DFT results

Mo (Im-3m), Sb on Mo's site at the 1/2⟨111⟩ screw dislocation, Burgers vector 1/2⟨111⟩, line along ⟨111⟩, one defect per 8.1 Å of line; RPBE on PBEsol geometries (remark: the same calculation in r2SCAN missed its lab check in other metals); binding energy to the dislocation (positive if they attract) 0.67 eV
cubic Rh (Fm-3m), substitutional Co on the Rh site at the 1/2⟨110⟩ edge dislocation, 1/2⟨110⟩(111) slip system, dislocation line along ⟨112⟩, one defect every 9.3 Å along the dislocation; r2SCAN on PBEsol geometries (remark: this method missed its lab check in other metals; relaxed with another moment than this method's); binding energy to the dislocation (positive if they attract) 0.29 eV
hexagonal GaN (P6_3mc), As substituting for N at a mixed (a+c) threading dislocation, Burgers vector b = 1/3⟨11-23⟩, ξ ∥ [0001], glide plane (1-100), most stable core structure found, defect spacing of 10.4 Å along the dislocation line; HSE06 on r2SCAN geometries (remark: the same calculation in r2SCAN missed its lab check in Si; the core shifts or is rebuilt, so it depends on the defects' spacing; may not be converged with the cell's size; the clean core glided as it trapped holes); binding energy to the dislocation (positive if they attract, Fermi level 1 eV above the valence band) 4.71 eV; binding energy to the dislocation (positive if they attract, Fermi level 2.79 eV above the valence band) 4.05 eV
cubic Si (Fd-3m), vacant Si site at the Frank partial that borders an inserted extra plane, Burgers vector 1/3⟨111⟩, line along ⟨110⟩, fault plane (111), core structure: 5/7 ring, with every atom fourfold, one defect per 15.4 Å of line; HSE06 on r2SCAN geometries (remark: the same calculation in r2SCAN missed its lab check); binding energy to the dislocation (positive if they attract, charge 0) 2.70 eV; binding energy to the dislocation (positive if they attract, charge +1) 2.94 eV
cubic GaAs (F-43m), Ga-site Mn in the core of the 90° Ga-core Shockley partial, Burgers vector 1/6⟨112⟩, line along ⟨110⟩, glide plane (111), core structure: glide set, with the double-period reconstruction, one defect per 16.0 Å of line; DFT-r2SCAN (remark: this method missed its lab check in Si; includes the potential of a charged line, which depends on the cell); binding energy to the dislocation (positive if they attract, Fermi level 0.21 eV above the valence band) 0.73 eV; binding energy to the dislocation (positive if they attract, Fermi level 0.82 eV above the valence band) 0.16 eV
Al (Fm-3m), Ag on Al's site at the 1/2⟨110⟩ 60° dislocation, Burgers vector 1/2⟨110⟩, line along ⟨110⟩, glide plane (111), one defect per 8.5 Å of line; RPBE on PBEsol geometries (remark: the same calculation in r2SCAN missed its lab check); binding energy to the dislocation (positive if they attract) 0.08 eV
cubic Ir (Fm-3m), Ir-site W impurity at the 60° dislocation (b = 1/2⟨110⟩), 1/2⟨110⟩(111) slip system, dislocation line along ⟨110⟩, one defect every 8.1 Å along the dislocation; DFT-PBEsol (remark: the same calculation in r2SCAN missed its lab check in other metals); binding energy to the dislocation (positive if they attract) 0.32 eV
hexagonal Ru (P6_3/mmc), Ir_Ru at an edge ⟨a⟩ dislocation with a prismatic glide plane, Burgers vector b = 1/3⟨11-20⟩, dislocation line ∥ [0001], glide plane (1-100), defect spacing along the line 8.5 Å; RPBE on PBEsol geometries (remark: the same calculation in r2SCAN missed its lab check in other metals); binding energy to the dislocation (positive if they attract) 0.05 eV